Computed values

| compound | space group | case | theory | remark | result |
|---|---|---|---|---|---|
| Fr4ZnP2 | R-3m, #166 | neutral P_Zn, 28-atom supercell | DD-RSH-CAM | - | total magnetization of the cell 3 μ_B; maximum local spin moment 0.399 μ_B |
| Ba2SrHf2O7 | I4/mmm, #139 | La_Ba, 1/4 substitution | PBEsol | doubtful | total magnetization of the cell 0.119 μ_B; maximum local spin moment 0.029 μ_B |
| Ag2CrGaF8 | Cmmm | neutral Ag vacancy, 24-atom cell | r²SCAN+rVV10 | - | total magnetization of the cell 5 μ_B; maximum local spin moment 2.418 μ_B |
| Y2ScIn3Se6 | C2/m, #12 | Cd_In (site 2 of 2), 1/12 substitution | r²SCAN | doubtful: the moment doesn't fit the electron count, so bands are partly filled on this k-mesh | total magnetization of the cell 0.750 μ_B; maximum local spin moment 0.308 μ_B |
| MgZn7O8 | C2 | neutral Zn vacancy (site 1 of 4), 32-atom cell | LDA | doubtful: the moment doesn't fit the electron count, so bands are partly filled on this k-mesh | total magnetization of the cell 1.594 μ_B; maximum local spin moment 0.225 μ_B |
| ZrMo3S5Te3 | P3m1, #156 | As_S (site 4 of 5), 1/20 substitution | rVV10 | doubtful | total magnetization of the cell 0.000 μ_B |
| rhombohedral barium titanate | - | Cu_Ti, 1/9 substitution | PBEsol | - | total magnetization of the cell 2.998 μ_B; maximum local spin moment 0.888 μ_B |
| θ-alumina | C2/m, #12 | Mo_Al (6-fold site), 1/12 substitution | LDA | - | total magnetization of the cell 3 μ_B |
| MgAuF5 | P-1, #2 | Ag_Mg, 1/4 substitution | r²SCAN+rVV10 | - | total magnetization of the cell 1 μ_B; maximum local spin moment 0.601 μ_B |
| K2SnSeTe | P-1, #2 | As_Se, 1/6 substitution | MS1 | doubtful: the moment doesn't fit the electron count, so bands are partly filled on this k-mesh | total magnetization of the cell 0.658 μ_B; maximum local spin moment 0.073 μ_B |
| silver aluminum telluride | I-42d, #122 | Co_Al, 1/8 substitution | PBEsol | - | total magnetization of the cell 2 μ_B; maximum local spin moment 1.601 μ_B |
| delafossite LaCuO2 | R-3m, #166 | W_Cu, 1/8 substitution | HSE06 | - | total magnetization of the cell 1 μ_B |
| ScNi2AsO6 | R3, #146 | neutral V_Ni (site 1 of 2), 40-atom supercell | PBEsol | - | total magnetization of the cell 4 μ_B; maximum local spin moment 1.458 μ_B |
| AlSCl | P21/m, #11 | neutral S_Cl, 48-atom supercell | r²SCAN+D3(BJ)-ATM | - | total magnetization of the cell 1 μ_B; maximum local spin moment 0.555 μ_B |
| scheelite-type barium tungstate | I41/a, #88 | Sc_Ba, 1/8 substitution | r²SCAN | - | total magnetization of the cell 1 μ_B; maximum local spin moment 0.266 μ_B |
| Mg5Ni | P-62m, #189 | Co_Ni, 1/6 substitution | LAK | doubtful | total magnetization of the cell 2.014 μ_B |
| HfCoAl2 | P4/mmm, #123 | Ta_Hf, 1/8 substitution | HSE06 | doubtful | total magnetization of the cell 7.825 μ_B |
| Ag2SiS3 | P21/c, #14 | Pt_Ag (4-fold site), 1/8 substitution | TASK | - | total magnetization of the cell 0.996 μ_B; maximum local spin moment 0.426 μ_B |
| MgZrF6 | Fm-3m | V substituting for Zr, 1 in 4 | PBEsol+SOC | - | total magnetization of the cell 0.999 μ_B; maximum local spin moment 0.957 μ_B; maximum magnitude of the site-projected orbital moment 0.477 μ_B |
| PdGeS3 | - | Fe_Pd in a sheet, 1/4 substitution | PBEsol | doubtful: the moment doesn't fit the electron count, so bands are partly filled on this k-mesh | total magnetization of the cell 1.881 μ_B; maximum local spin moment 1.681 μ_B |
| hexagonal zinc selenide | - | W_Zn, 1/18 substitution | PBEsol | doubtful: the moment doesn't fit the electron count, so bands are partly filled on this k-mesh | total magnetization of the cell 3.75 μ_B; maximum local spin moment 2.017 μ_B |
| La4NS3Cl3 | P63mc, #186 | C_N, 1/4 substitution | PBEsol | - | total magnetization of the cell 1 μ_B; maximum local spin moment 0.506 μ_B |
| orthorhombic calcium titanate | Pnma, #62 | P_O (5-fold site), 1/24 substitution | PBEsol+U | - | total magnetization of the cell 1 μ_B; maximum local spin moment 0.613 μ_B |
| L12 trinickel silicide | - | Na_Si, 1/8 substitution | r²SCAN | doubtful | total magnetization of the cell 3.861 μ_B |